First-principles data

| formula | space group | system | method | density of states N(E) averaged over approximately E_F ± 0.2 eV [states/eV per atom] |
|---|---|---|---|---|
| monoclinic ordered Ta0.4Nb0.6N | Cm, No. 8 | - | DFT (PBEsol) | 0.084 |
| hexagonal WNbS4 | P-6m2, No. 187 | on the lattice of WReS4 | DFT-LDA | 0.411 |